First-principles data

B2GP-PLYP-D3(BJ)//ωB97X-D3(BJ) predicts that the gas-phase dissociative ionization e⁻ + Ni(MeCp)(OH) → Ni(MeCp) + OH⁺ + 2 e⁻ (remark: not checked against measurements) has a thermodynamic threshold (T = 0 K) of 16.51 eV. ωB97M-V//ωB97X-D3(BJ) gives the gas-phase dissociative ionization e⁻ + GaCl2(NC4H8) → GaCl(NC4H8)⁺ + Cl + 2 e⁻ (ligand: pyrrolidino) (remark: not checked against measurements) a thermodynamic threshold (T = 0 K) of 11.39 eV. ωB97M-V//ωB97X-D3(BJ) gives the gas-phase dissociative electron attachment e⁻ + MoCl2(NCMe)2 → MoCl(NCMe)2⁻ (rearranged) + Cl (NCMe: acetonitrile) (remark: not checked against measurements; spin-contaminated) a thermodynamic threshold (T = 0 K) of 2.76 eV. r²SCAN-D4//ωB97X-D3(BJ) predicts that the gas-phase ion-pair formation e⁻ + Hf(SiMe3)Cl3 → Hf(SiMe3)Cl2⁺ (rearranged) + Cl⁻ + e⁻ (remark: not checked against measurements) has a thermodynamic threshold (T = 0 K) of 8.02 eV. ωB97M-V//ωB97X-D3(BJ) gives the gas-phase dissociative ionization e⁻ + GaClBr2 → GaClBr + Br⁺ + 2 e⁻ (remark: not checked against measurements) a thermodynamic threshold (T = 0 K) of 15.14 eV. r²SCAN-D4//ωB97X-D3(BJ) predicts that the gas-phase dissociative ionization e⁻ + TiCpCl2 → TiCl2 + Cp⁺ + 2 e⁻ (remark: not checked against measurements) has a thermodynamic threshold (T = 0 K) of 12.24 eV. r²SCAN-D4//ωB97X-D3(BJ) gives the gas-phase dissociative electron attachment e⁻ + MoMe(CO)3 → MoMe(CO)2⁻ + CO (remark: not checked against measurements; a ground state's spin is unsure) a thermodynamic threshold (T = 0 K) of 0.42 eV. r²SCAN-D4//ωB97X-D3(BJ) predicts that the gas-phase dissociative electron attachment e⁻ + ZnEt(OSiH3) → Zn(OSiH3) + C2H5⁻ (remark: not checked against measurements) has a thermodynamic threshold (T = 0 K) of 3.24 eV. ωB97M-V//ωB97X-D3(BJ) gives the gas-phase ion-pair formation e⁻ + AgCp → Ag⁺ + Cp⁻ + e⁻ (remark: not checked against measurements) a thermodynamic threshold (T = 0 K) of 7.05 eV. ωB97M-V//ωB97X-D3(BJ) gives dissociative electron ionization of gaseous GeH$_2$(SiH$_3$) to GeH$_2$⁺ (as an ion–neutral complex), SiH$_3$ and 2 electrons (remark: not checked against measurements) a thermodynamic threshold (T = 0 K) of 10.76 eV. r²SCAN-D4//ωB97X-D3(BJ) gives e + AlH → Al+ + H- + e (ion-pair production, gas phase) (remark: not checked against measurements) a thermodynamic threshold (T = 0 K) of 8.38 eV. r²SCAN-D4//ωB97X-D3(BJ) gives the gas-phase dissociative ionization e⁻ + BMe3(NMe3) → BMe2(NMe3)⁺ + CH3 + 2 e⁻ (remark: not checked against measurements) a thermodynamic threshold (T = 0 K) of 8.00 eV. PBE0-D3(BJ)//ωB97X-D3(BJ) predicts that the gas-phase dissociative ionization e⁻ + HCOOH → HOCH⁺ + O + 2 e⁻ (parent molecule: formic acid) has a thermodynamic threshold (T = 0 K) of 16.31 eV. B2GP-PLYP-D3(BJ)//ωB97X-D3(BJ) gives the gas-phase dissociative electron attachment e⁻ + SbO2(OH) → SbO2⁻ + OH (remark: not checked against measurements) a thermodynamic threshold (T = 0 K) of -0.73 eV. B2GP-PLYP-D3(BJ)//ωB97X-D3(BJ) predicts that the gas-phase dissociative electron attachment e⁻ + FeCpEt(CO) → FeCp(CO)⁻ + C2H5 (remark: not checked against measurements; a ground state's spin is unsure) has a thermodynamic threshold (T = 0 K) of 1.67 eV. ωB97M-V//ωB97X-D3(BJ) gives the gas-phase electron-impact dissociative ionization e + CoCl(CO)$_3$ → CoCl(CO)$_2$⁺ + CO + 2e (remark: not checked against measurements; far from the other functionals; a ground state's spin is unsure) a thermodynamic threshold (T = 0 K) of 9.27 eV. ωB97M-V//ωB97X-D3(BJ) predicts that the gas-phase dissociative ionization e⁻ + GaMe(iBu) → Ga(iBu)⁺ + CH3 + 2 e⁻ (remark: not checked against measurements) has a thermodynamic threshold (T = 0 K) of 8.63 eV. B2GP-PLYP-D3(BJ)//ωB97X-D3(BJ) gives dissociative attachment of an electron to an isolated InH$_3$(py) molecule to give InH$_2$(py) and an atomic hydrogen anion (py: pyridine) (remark: not checked against measurements) a thermodynamic threshold (T = 0 K) of 2.57 eV. ωB97M-V//ωB97X-D3(BJ) predicts that the gas-phase dissociative electron attachment e⁻ + Ni(CO)3(CNMe) → Ni(CO)3⁻ + CNMe (CNMe: methyl isocyanide) (remark: not checked against measurements; the double hybrid and the other functionals disagree) has a thermodynamic threshold (T = 0 K) of 0.21 eV. CCSD(T)//ωB97X-D3(BJ) predicts that the gas-phase dissociative electron attachment e⁻ + ZnH(OEt) → ZnH⁻ + OEt (remark: not checked against measurements; a structure keeps a stray imaginary mode) has a thermodynamic threshold (T = 0 K) of 3.08 eV. B2GP-PLYP-D3(BJ)//ωB97X-D3(BJ) predicts that the gas-phase ion-pair formation e⁻ + RuCp(allyl) → RuCp⁺ + allyl⁻ + e⁻ (remark: not checked against measurements) has a thermodynamic threshold (T = 0 K) of 9.23 eV. PBE0-D3(BJ)//ωB97X-D3(BJ) gives O-atom loss on electron ionization of gaseous WO(NH$_2$)$_2$ (products: W(NH$_2$)$_2$⁺ + O + 2 e⁻) (remark: not checked against measurements) a thermodynamic threshold (T = 0 K) of 14.20 eV. CCSD(T)//ωB97X-D3(BJ) gives the gas-phase ion-pair formation e⁻ + SiHEt → SiEt⁺ + H⁻ + e⁻ (remark: not checked against measurements) a thermodynamic threshold (T = 0 K) of 9.29 eV. B2GP-PLYP-D3(BJ)//ωB97X-D3(BJ) predicts that the process InCl$_3$(NH$_3$)(g) + e⁻ → InCl$_2$(NH$_3$)(g) + Cl⁺(g) + 2e⁻ (remark: not checked against measurements) has a thermodynamic threshold (T = 0 K) of 16.86 eV. ωB97M-V//ωB97X-D3(BJ) predicts that the gas-phase ion-pair formation e⁻ + SbH2Et → SbHEt⁺ + H⁻ + e⁻ (remark: not checked against measurements) has a thermodynamic threshold (T = 0 K) of 9.74 eV. PBE0-D3(BJ)//ωB97X-D3(BJ) predicts that the gas-phase dissociative electron attachment e⁻ + MoCp(CO)(NO) → MoCp(CO) + NO⁻ (remark: not checked against measurements; a ground state's spin is unsure) has a thermodynamic threshold (T = 0 K) of 3.13 eV. r²SCAN-D4//ωB97X-D3(BJ) gives the gas-phase dissociative ionization e⁻ + Si(NEtMe)(OMe)2 → Si(NEtMe)(OMe) + OCH3⁺ (rearranged) + 2 e⁻ (remark: not checked against measurements) a thermodynamic threshold (T = 0 K) of 10.25 eV. B2GP-PLYP-D3(BJ)//ωB97X-D3(BJ) gives the gas-phase ion-pair formation e⁻ + SnF4(OMe2) → SnF3(OMe2)⁺ + F⁻ + e⁻ (remark: not checked against measurements) a thermodynamic threshold (T = 0 K) of 9.05 eV. PBE0-D3(BJ)//ωB97X-D3(BJ) predicts that the gas-phase dissociative ionization e⁻ + ZrCl3(OtBu) → ZrCl3⁺ + OtBu + 2 e⁻ (remark: not checked against measurements) has a thermodynamic threshold (T = 0 K) of 12.83 eV. ωB97M-V//ωB97X-D3(BJ) predicts that the gas-phase dissociative electron attachment e⁻ + SiH(NMe2) → SiH⁻ + NMe2 (remark: not checked against measurements) has a thermodynamic threshold (T = 0 K) of 2.97 eV. B2GP-PLYP-D3(BJ)//ωB97X-D3(BJ) predicts that dissociative electron attachment to gas-phase SiHClI yielding SiHCl⁻ + I (remark: not checked against measurements) has a thermodynamic threshold (T = 0 K) of 0.85 eV. B2GP-PLYP-D3(BJ)//ωB97X-D3(BJ) gives the gas-phase ion-pair formation e⁻ + InMe3(OMe2) → InMe3⁻ + Me2O⁺ + e⁻ (remark: not checked against measurements) a thermodynamic threshold (T = 0 K) of 10.18 eV.